First-principles data

At the HISS level, the (100) surface of In2GaPSb2 (space group I-4m2) (10.9 Å film) shows an ionization energy of 5.09 eV.